Calculated properties

Sr2BiF (P4/mmm) | r²SCAN+rVV10 | total magnetic moment per atom: 0.0 μ_B/atom
Ba3Cu6Sn2Sb4 (I4/mmm) | r2SCAN | total magnetic moment per atom: 0.0 μ_B/atom
ZrUSi(111) surface (P4/nmm) | r2SCAN | surface energy σ: 1.6 J/m^2
Ba2As2O7 (Pnma) | r2SCAN | average volume per atom: 18 Å3/atom